{"formula": "wurtzite GaN", "sg": "P63mc", "case": "Ca_Ga–Cd_Ga complex, charge -1, spin 1/2, about Cs symmetry, nucleus: Ga with 4 N at 1.90 to 1.94 Å, 1.9 Å from the atom with the most spin, mean of 2 alike", "xc": "PBEsol on HSE06 geometries", "remark": "the isotropic part lacks core polarization", "isotropic ⁶⁹Ga hyperfine coupling a [MHz]": -62.6, "axial ⁶⁹Ga hyperfine coupling b (A∥ = a + 2b) [MHz]": -1.52}